Computed values

With r²SCAN, we obtain for BeSiB2 (I41/amd, tetragonal) a density of 2.65 g/cm³, an energy above competing phases of 223 meV/atom, a cohesive energy of 5.07 eV/atom and a states at Fermi level of 0.01 per eV per atom.
With r²SCAN, we obtain for BaIn4O7 (Cmcm) a shear modulus of 59 GPa and a Young's modulus of 153 GPa.
Calculations on Ag4CrSn3Te8(12-32) (R-3m, rhombohedral) with r²SCAN yield a surface energy of 0.3 J/m2.
Calculations on Tl2ZnO2(211) (Ibam, orthorhombic) with r²SCAN yield an ionization potential of 4.3 eV.
Calculations on Li10Mg3Zn7N10 (P-4m2) with HSE yield a calculated band gap of 2.2 eV.
Calculations on Ni16VSi7O32 (P-43m, cubic) with r2SCAN+U yield a density of 5.34 g/cm³.
Calculations on CaAl2As2 (P63/mmc, hexagonal) with HSEsol yield a calculated least direct gap of 1.84 eV, a density of 3.56 g/cm³ and an energy above competing phases of 24 meV/atom.
With a hydrogen-like model (on r2SCAN's band mass), we obtain for the Te_N defect in SrMg2N2 (P-3m1, trigonal) (remark: a hydrogen-like estimate) a Te's donor level below the conduction-band bottom, by HSE06 of 0.01 eV and a defect's deepest level by HSE06, from the nearer band edge of 0.01 eV.
With r²SCAN, we obtain for beta-Zn(OH)Cl(013) a surface energy of 0.2 J/m2.
Calculations on CuMg2AlTe4(210) (Pc, monoclinic) with r2SCAN+rVV10 yield a surface energy of 0.5 J/m2.
Calculations on Y5CSe4 (I4/m) with r²SCAN yield a magnetic moment of 0.0 μB/atom.
With r²SCAN, we obtain for TbAu2TlAs2 (P63/mmc) (remark: 4f moments left out) a magnetic moment of 0.0 μB/atom.
With HSE, we obtain for LiAs3O8 (P21/c) a calculated band gap of 3.1 eV.
With r²SCAN, we obtain for CsKCa6Si2As2 (P2/m, monoclinic) a formation energy of -0.8 eV/atom.
With r2SCAN+rVV10, we obtain for Ag2CdSnSe4(10-1) (Pc, monoclinic) a surface energy of 0.4 J/m2.
Calculations on SnGeS4 (Pban) with HSE yield a calculated least direct gap of 2.26 eV.
With r²SCAN, we obtain for Li3Ti3Ta5Co8Si8 (R3m, rhombohedral) a bulk modulus of 194 GPa.
Calculations on FrAt (francium astatide) (Pm-3m, cubic) with r2SCAN+rVV10 yield a bulk modulus of 13 GPa.
With r²SCAN, we obtain for Cu2CdGeO4(001) (P2/c, monoclinic) a surface energy of 0.6 J/m2.
Calculations on Lu3Al3V2O12 (Ia-3d) with r²SCAN (remark: the magnetic order is undecided) yield a magnetic moment of 0.2 μB/atom.
Calculations on Co2NiSi(111) (F-43m, cubic) with r²SCAN yield a surface energy of 2.2 J/m2.
With r2SCAN+rVV10, we obtain for MoCd7As16 (I222, orthorhombic) a calculated band gap of 0.1 eV.
With r2SCAN+rVV10, we obtain for Zn3WO6 (C2/c) a volume of 11 Å³/atom.
With r²SCAN, we obtain for Ba4Zn4Ge19 (R3) a density of 5.81 g/cm³ and a cohesive energy of 3.57 eV/atom.
Calculations on the neutral V_N defect in MgMnW3N5 (P63mc, hexagonal) (N-rich) with r²SCAN yield a formation energy of 0.2 eV.
With optB86b-vdW, we obtain for PbBi5O7(NO3)4F (P1, triclinic) a calculated band gap of 1.4 eV.
Calculations on K2Au3Te3 (P63/mcm, hexagonal) with r²SCAN yield a density of 6.19 g/cm³, an energy above competing phases of 55 meV/atom, a cohesive energy of 2.90 eV/atom and a states at Fermi level of 0.17 per eV per atom.
With r²SCAN, we obtain for TiTcSi (P-62m, hexagonal) a magnetic moment of 0.0 μB/atom.
With the study of a defect (r2SCAN, against HSE06's band edges), we obtain for the Mg_Sc defect in LaScS3 (Pnma, orthorhombic) a defect's formation energy in mid-gap, under the growth that favours it of -0.08 eV.
Calculations on B2O3 (boric oxide) (P63/mcm, hexagonal) with r²SCAN yield a calculated band gap of 5.4 eV. Experiment gives B2O3 (amorphous) an optical gap of 7.2 eV.
Calculations on tetragonal platinum monosulfide with r2SCAN+rVV10 yield a magnetic moment of 0.0 μB/atom.
With r²SCAN, we obtain for Rb2Ba2Ca3H12(10-17) (R-3, rhombohedral) (remark: perhaps lowered by a distortion) a surface energy of 0.4 J/m2.